Calculated properties

[HSE06] FeNiSe4 in No. 14 (remark: doubtful): volume per atom = 17.6 Å3/atom
[LDA] S6SnTiZr in No. 148, R-3 order with 100% unlike pairs (remark: doubtful: it includes the strain energy of another functional's geometry): energy relative to the R3 ordering = -0.020 meV per atom
[r2SCAN] WO3 in R-3c, on the lattice of TeO3 (remark: doubtful: two programs disagree under PBEsol): calculated bandgap = 1.92 eV; vs experiment: unstrained WO3 (P21/c): band gap = 2.7 eV
[PBEsol] V7Ir in I4/mmm: formation enthalpy = -0.28 eV atom⁻¹
[SevenNet-0 (machine-learned potential)] AuAgF6 in P312: c44 = 9.56 GPa, Poisson's ratio (Voigt–Reuss–Hill average) = 0.380, vL (polycrystal) = 2.563 km/s, shear sound speed (polycrystalline) = 1.129 km/s, Debye temperature from elastic wave velocities = 153.7 K
[SCAN+rVV10] BaSb in Fm-3m: volume per atom = 43.5 Å3/atom
[LDA] WC-type tantalum mononitride: calculated bandgap = 0.00 eV; vs experiment: TaN (ε, hexagonal B35): band gap = 0 eV (a metal, no gap)
[HSE06+D3] Cl6PtSr in No. 166 (remark: doubtful: it relaxed to a cell whose proportions differ from the given one's by over 8%): volume per atom = 28.1 Å3/atom
[GW (G0W0 from PBEsol)] C18H18Br2N2O2 in P-1, at 1 GPa: calculated minimum direct band gap = 5.328 eV
[PET-MAD-S 1.6+D3(BJ) (machine-learned potential)] HgMg3S3Te in P3m1: volume per atom = 25.6 Å3/atom
[vdW-DF3-opt1] BaSe4SrTi in No. 11: electron effective mass m* = 1.31 m₀
[PBE0] AlGaIn2P4 in No. 160, +1.6% biaxial strain in the (0001) plane: calculated minimum direct band gap = 2.249 eV
[r2SCAN+rVV10] As2BrCa4I in No. 166: harmonic mean of the directional hole effective masses = 0.625 m₀
[TM] ytterbium dibromide in No. 164 (remark: 4f levels left out): harmonic mean of the directional hole effective masses = 1.174 m₀
[HSE06] TaV6 in No. 139: volume per atom = 13.8 Å3/atom
[HSE12s] Ag2Si2Y in No. 139: calculated bandgap = 0.00 eV